Simulation summary

Si0.5Ge0.5(100) with all dimers as OH–Si–Ge–H, alternating in orientation along the row, surface Si atom (bonded to O, Si and Ge, and to C of the adsorbate; 1.4 Å below the adsorbate-free surface's top heavy atom) beside reacted ZnEt2 (split into C2H5Zn (on Ge and O) and C2H5 (on Si)), surface coverage 0.82 nm⁻²
functional: r2SCAN ΔSCF on r2SCAN+rVV10 geometries
remark: its lab check passed, but had no case like this; one random arrangement of the alloy; other products may be lower
BE(Si 2p3/2) relative to E_vac of the surface prior to adsorption (single-line experimental calibration): 104.79 eV
XPS chemical shift of Si 2p3/2 from the substrate component: 1.16 eV
Si 2p3/2 XPS shift due to initial-state effects, measured from the substrate's own peak: 0.59 eV
Si 2p3/2 core-level shift from the substrate line (final-state part only): 0.57 eV

In-Ga-O in the amorphous phase (In:Ga at. ratio 1:1), In atom (bonded to 5 O; 3.27 Å from the defect) at interstitial H (charge -1; as H on metal; nearest metals Ga at 1.5 Å, In at 2.3 Å, Ga at 3.2 Å, In at 3.3 Å and Ga at 3.3 Å)
functional: r²SCAN
remark: not checked against measurements; a learned potential made the glass; usually not the lowest form at this charge; without the cell's charged background, about 0.2 eV higher per unit of positive charge; with the core hole its sign may differ
In 1s binding energy shift in the initial-state approximation, relative to the In mean in the pristine film: 0.35 eV
initial-state chemical shift of the In 1s XPS binding energy from the same atom's defect-free value: 0.30 eV

h-BN (P63/mmc), Be on B's site next to a vacancy of N, at the measured lattice, charge -1, spin 1/2, about C2v symmetry, nucleus: N with 3 B at 1.44 to 1.45 Å, 3.35 Å from the atom with the most spin, mean of 4 alike
functional: HSE
¹⁴N principal hyperfine coupling constant (smallest in magnitude): 1.50 MHz
¹⁴N principal hyperfine coupling constant (middle by magnitude): 1.52 MHz
largest-magnitude principal value of the ¹⁴N hyperfine tensor: 2.83 MHz
core-polarization contribution to the ¹⁴N isotropic hyperfine coupling constant: -0.32 MHz

AlSb (#216), struck Sb lattice atom, 4-fold coordinated by Al, 144 atoms in the cell, 0 K, knock-on direction ≈3° from [100] and 52° from an outward bond vector, Al atom 4.7 Å ahead and 2.0 Å off that line, one run with recoil energy 13.1 eV
functional: r2SCAN molecular dynamics
kinetic energy of the primary knock-on atom at 76.56 fs: 4.34 eV
kinetic energy of the primary knock-on atom at 114.23 fs: 1.52 eV
kinetic energy of the primary knock-on atom at 172.66 fs: 0.12 eV
kinetic energy of the primary knock-on atom at 255.45 fs: 0.23 eV
kinetic energy of the primary knock-on atom at 382.06 fs: 0.01 eV
kinetic energy of the primary knock-on atom at 576.85 fs: 0.04 eV

OH-covered bixbyite In2O3(111), bridging OH site density 3.4 per nm², reaction O-H* + SnMe(NMe2)3 → O-SnMe(NMe2)2* + HNMe2 (first ligand exchange), lateral cell area of 1.78 nm²
functional: RPBE//r2SCAN+rVV10
remark: r2SCAN+rVV10 missed its lab check on barriers; a barrierless path may exist; the saddle may be that of another motion
E_a (relative to an intermediate): 0.19 eV
ΔE‡ measured from the infinitely separated reactants: 1.35 eV
E_b,rev referenced to the adsorbed products: 0.52 eV

reaction Ti(CH3)2Cp2* → Ti(CH3)Cp2* + CH3* on Si-terminated C54-TiSi2(111) precovered with 2.8 (Cp) per nm², lateral cell area: 1.82 nm²
functional: harmonic transition-state theory on optB88-vdW//rev-vdW-DF2
remark: the same calculation in rev-vdW-DF2 missed its lab check on clean surfaces' barriers; no saddle, and the path may rise further; may be too fast, as any rise to the separated fragments isn't counted
log10 of the rate constant of the forward reaction in s⁻¹ at 200 °C: 9.8
log10 of the rate constant of the forward reaction in s⁻¹ at 300 °C: 10.2
log10 of the rate constant of the forward reaction in s⁻¹ at 400 °C: 10.5

hydroxylated monoclinic ZrO2(-111), with 4.5 bridging OH per nm², surface O atom (bonded to 3 Zr, and to Ti of the adsorbate; 0.8 Å below the adsorbate-free surface's top heavy atom) beside the adsorbed product of the step O-H* + TiCl4 → O-TiCl3* + HCl, coverage 0.75 per nm²
functional: r2SCAN+rVV10
remark: the product may have lower forms
smallest bond length d(O–Zr): 2.23 Å
length of the longest oxygen–zirconium bond: 2.44 Å
surface–adsorbate O–Ti bond length: 2.00 Å

Si (#227), Ca interstitial at the interstitial-type Frank partial dislocation, Burgers vector 1/3⟨111⟩, line along ⟨110⟩, fault plane (111), core structure: 5/7 ring, with every atom fourfold, one defect per 15.4 Å of line
functional: dielectric-dependent r2SCAN hybrid on r2SCAN geometries
remark: the same calculation in r2SCAN missed its lab check
dislocation binding energy of the defect with charge +2, positive if attractive: 1.94 eV

α-quartz GeO2 (P3121), vacancy of O next to interstitial H, charge -1, C2 symmetry, local vibrational mode: the highest of 4, mainly a stretch of O-H
functional: RPBE at r2SCAN's lattice
remark: the structure may be metastable in r2SCAN
harmonic vibrational frequency: 3596 cm-1

HfO2, recoiling O atom, monoclinic baddeleyite structure, axes a < b < c, β = 99°, bonded to 4 Hf, 192-atom cell at 0 K
functional: r2SCAN molecular dynamics
remark: this method missed its lab check in oxides
mean E_d for any lasting damage, 6 random directions: 29.6 eV
average E_d for Frenkel-pair formation, not necessarily of the PKA, over 6 random directions: 29.6 eV

the gas-phase ligand exchange Rh(C2H5)Cl2 + Zn(C2H5)2 → Rh(C2H5)2Cl + Zn(C2H5)Cl
functional: r2SCAN-D4//ωB97X-D3(BJ)
remark: not checked against measurements; a ground state's spin is unsure
298 K reaction enthalpy: -142.8 kJ mol⁻¹

reactant complex of the gas-phase ligand exchange MoO2(acac)2 + SiH2Cl2 → MoO2(acac)Cl + SiH2ClOC(CH3)(CHC(CH3)(O)), singlet; acac: acetylacetonate
functional: ωB97X-D3(BJ)
Si-O internuclear distance for the bond formed in going from reactants to products: 3.58 Å
Si-O MBO (bond formed on reaction): 0.00

substitutional W at the Mo site in a freestanding 2H-MoS2 monolayer under a tensile biaxial strain of 4%
functional: HSE
remark: a lower bound, as the guest's own compounds aren't counted; not checked against measurements
formation energy of the neutral defect, Mo-rich, relative to body-centred cubic W: 0.13 eV
formation energy of the neutral defect, S-rich, relative to body-centred cubic W: -2.64 eV

In-Ga-O in the amorphous phase (In:Ga at. ratio 1:2), In atom (bonded to 4 O; to 5 O without the defect; 2.73 Å from the defect) at an O vacancy holding one H (charge +1; as H on metal; the missing O was bonded to 2 In and 1 Ga; nearest metals Ga at 1.9 Å, In at 2.7 Å, Ga at 3.0 Å, Ga at 3.2 Å and In at 3.2 Å)
functional: HSE06 on r2SCAN geometries
remark: such values missed their lab check, which had only other elements; a learned potential made the glass; the sign means little, as η is near 1
C_Q(¹¹⁵In): 300 MHz

the aqueous cleavage of the Si-O bond of Si(CH3)2(OH)-OH (a cluster model of a low-k organosilicate) by water, 3 further explicit waters, in pure water, associative path
functional: r2SCAN-D4/SMD//B3LYP-D4
remark: this method missed its lab check
ΔG‡(25 °C, largest rise from reactants or any earlier minimum): 122.7 kJ mol⁻¹
common logarithm of the transition-state theory (TST) rate per bond per second in pure water at 25 °C: -8.7

Rh (#225), free-standing (110) slab, 2.96 nm thick,, at 300 K, for charge transport in the [001] direction in a slab of 22 atomic planes
functional: PBEsol on rescaled r2SCAN geometries
remark: not checked against measurements; functionals differ widely on its moments
Sharvin conductance per unit width with E_F shifted by -0.2 eV: 49.6 G₀/nm
Sharvin conductance per unit width with E_F shifted by -0.1 eV: 53.5 G₀/nm
Sharvin conductance per unit width with E_F shifted by +0.1 eV: 62.6 G₀/nm
Sharvin conductance per unit width with E_F shifted by +0.2 eV: 69.4 G₀/nm

Ni(iPr-amd)2 adsorbed on Al/Ni-terminated NiAl(110) precovered with 4.9 C2H5 per nm², 1.64 nm² cell, iPr-amd: N,N'-diisopropylacetamidinate
functional: rev-vdW-DF2
Bader charge on the adsorbate (net): 0.12 e
Δφ on adsorption: -0.35 eV
highest harmonic wavenumber of the adsorbate: 3077 cm-1

4H-SiC, boron on the carbon site paired with vanadium on the silicon site, 4H polytype, charge -1, spin 1/2, on the quasi-cubic site of C and the quasi-cubic site of Si, about Cs symmetry, nucleus: B with 3 Si at 1.92 to 1.93 Å and 1 V at 2.00 Å, part of the defect, 2.0 Å from the atom with the most spin
functional: r2SCAN on HSE06 geometries
remark: a mean over unlike nuclei or directions; sensitive to the k-mesh
C_Q(¹¹B): 0.17 MHz
N↑ − N↓ in the atom's Voronoi cell: -0.028 electrons

In-Ga-O in the amorphous phase (In:Ga at. ratio 3:1), O atom (bonded to 3 In and 1 Ga; 2.19 Å from the defect) at interstitial H (charge -1; as a hydroxyl; nearest metals Ga at 2.4 Å, In at 2.6 Å, In at 2.7 Å, In at 2.8 Å and In at 2.9 Å)
functional: HSE06 on r2SCAN geometries
remark: such values missed their lab check; a learned potential made the glass; metals trap two of the electrons, and in HSE06 such forms are almost never as stable as charge +1; includes a lasting rearrangement of the glass
¹⁷O QCC (C_Q): -1.17 MHz

Ge-I, nearest-neighbor In_Ge–S_Ge pair, at the measured lattice, charge 0, spin 1/2, about C3v symmetry, nucleus: Ge with 3 Ge at 2.45 Å and 1 S at 2.47 Å, with the most spin, mean of 3 alike
functional: HSE
remark: the cell is far too small for this state; sensitive to the k-mesh
N↑ − N↓ in the atom's Voronoi cell: 0.128 electrons
s-projected spin magnetization within the atom's PAW sphere: 0.016 electrons
N_p↑ − N_p↓ in the atom's PAW sphere: 0.058 electrons

InP (110) surface, bare before adsorption, with 10.9 × 10¹⁴ H atoms/cm² adsorbed, removal of one surface atom as InH(g), A = 1.47 nm² per surface cell
functional: rev-vdW-DF2//r2SCAN+rVV10
remark: not checked against measurements; a rebuilt layer, which a real surface needn't reach; an upper bound
lowest-energy removal cost among the sites examined, any ligands taken off the surface: 2.66 eV

Br-adsorbed Ag(111) (θ = 10.4 Br/nm², initially adsorbate-free surface), reaction HBr(g) → Br(surface) + 1/2 H2(g), A = 0.86 nm² per surface cell
functional: r2SCAN+rVV10
remark: this method missed its lab check; a rebuilt layer, which a real surface needn't reach
mean energy change of the reaction on going from zero to this coverage: -0.91 eV

monoclinic Ga2O3, N_i center, electrically neutral, paramagnetic with 1 unpaired e⁻
functional: HSE06 (partly with r2SCAN force constants) + T-matrix
remark: not checked against measurements; leaves out scattering by the defect's spin or reorientation
f_res,min from the phonon scattering phase shifts, sharp or broad resonance: 3.8 THz

alpha-quartz SiO2, Os_Si center, charge -1, spin 3/2, about C2 symmetry, nucleus: Si with 4 O at 1.60 to 1.62 Å, 3.03 Å from the atom with the most spin, mean of 2 alike
functional: PBEsol on HSE06 geometries
remark: the isotropic part lacks core polarization
²⁹Si isotropic hyperfine coupling constant: -5.53 MHz
A_dip(²⁹Si) (A∥ = A_iso + 2A_dip): -0.75 MHz

WC (P-6m2), free-standing 1.86 nm diameter [2-1-10] nanowire, 76 atoms per repeat, as W38C38
functional: RPBE on rescaled r2SCAN geometries
remark: this method missed its lab check on elements' work functions
work function: 4.64 eV

H at an interstitial site near the interface between the MoS2 monolayer and its amorphous Al2O3 overlayer, 0.1 Å into monolayer MoS2 from interface 2, bonded to 1 O in charge state +1 and to 1 Al in charge state -1
functional: HISS
remark: one site in one model; includes a wider rearrangement of the stack; not converged with the cell's size; its depth differs with its charge; the same calculation in HSE06 missed its lab check
effective correlation energy U for defect charge q = 0: -0.94 eV

amorphous SiC:H with a hydrogen content of 42 at.% (simulation cell Si40C44H60), reaction Si-C + CH3OH → Si-OCH3 + H-C of one molecule with one Si-C bond, attack at Si in 4-fold C coordination, breaking a typical 1.89 Å bond to C, which has 2 H and 2 Si nearest neighbors and bond angles of 105°, 107° and 115° with that bond
functional: PBE0-D3(BJ) on r2SCAN+rVV10 geometries
remark: not checked against measurements; the glass is a bond-switching model
encounter complex energy relative to the infinitely separated molecule and glass: 0.09 eV

V_O filled by one H in amorphous In-Ta-O, In:Ta = 5:1, mean over sites, Fermi level at the conduction band minimum, against ½O2 and ½H2
functional: r²SCAN
remark: a learned potential made the glass; not checked against measurements; single trapped electrons weren't searched, and may be lower in hybrids; at some sites another trap is over 1 eV lower
formation energy in charge state -1: 5.00 eV

GaN, layered hexagonal, buckling suppressed by constraint, cation-site dopants Ca (16.7%) and Hf (16.7%), ε_xx = ε_yy = +2% referred to the wurtzite phase's (0001) plane, one SQS realization, Ga32Ca8Hf8N48
functional: HSE06 on r2SCAN+rVV10 geometries
remark: not checked against measurements
energy above the wurtzite film: 265.3 meV per formula unit

β-Si3N4(0001) terminated with 6.0 NH2 and 6.0 NH groups per nm², reaction N-H* + N-Ti(OiPr)3* → (N)2Ti(OiPr)2* + iPrOH (later ligand exchange; following N-H* + Ti(OiPr)4 → N-Ti(OiPr)3* + iPrOH; the grafted Ti is bonded to one NH of the surface), lateral cell size 1.50 nm²
functional: RPBE//r2SCAN+rVV10
remark: r2SCAN+rVV10 missed its lab check on barriers; may be largely strain
energy barrier: 1.41 eV
reverse activation barrier E_a,r with respect to the adsorbed products: 0.34 eV
overall E_a (max. rise from any state to a later state, incl. desorption): 1.41 eV

tetragonal (P42/nmc) HfO2 with Tb on 18.8% of the cation sites and compensating vacancies on 4.69% of the O sites, stress-free, one quasi-random Hf26Tb6O61 cell
functional: r²SCAN
remark: the same calculation in r2SCAN+rVV10 missed its lab check; the tetragonal cell is distorted, and is tetragonal only on average; linear only in small fields; functionals disagree widely; nearer to cubic than to tetragonal
average clamped static dielectric constant: 53.8
lowest eigenvalue of the clamped static dielectric tensor: 27.9
ε_2^S (static, ε_1^S ≤ ε_2^S ≤ ε_3^S, principal values): 32.9
largest principal low-frequency dielectric constant, clamped (fixed strain): 100.5

an O vacancy near the interface of Al-doped HfO2/SiO2 on Si(001), 0.8 Å into the amorphous SiO2 from interface 2, the first interface of SiO2 with HfO2, total charge 0, reaction: Si-Si + H2 → Si-H + H-Si
functional: HSE
remark: one path at one site in one model; an end point may not be fully relaxed; may include a change elsewhere in the stack; the path dips below its end; not checked against measurements
final-state energy relative to the isolated neutral site and gas-phase H2: 0.01 eV